| compound | symmetry | case | theory | remark | result |
|---|---|---|---|---|---|
| orthorhombic HfTi3O8 | Immm | +1.6% [100] uniaxial strain | r2SCAN | - | hole mass (harmonic mean over directions) 2.018 m_e; energy relative to the unstrained cell 3.389 meV/atom; uniaxial stress, positive in tension 6.149 GPa |
| orthorhombic Al2PAs | Pmn2_1 | - | OFR2 | doubtful: it includes the strain energy of another functional's geometry | formation energy -0.6 eV/atom |
| monoclinic Ge3Si3C2 | Pm | ε_biax = +0.5% in the (001) plane | PBEsol | - | density of states within about 0.2 eV of the Fermi level 0.197 states/eV per atom; energy relative to the unstrained cell 0.395 meV/atom; mean in-plane stress, positive in tension 0.864 GPa |
| rhombohedral In6GaP2Sb5 | R3m | - | PET-OMat-S (machine-learned potential) | - | volume 33 Å³/atom |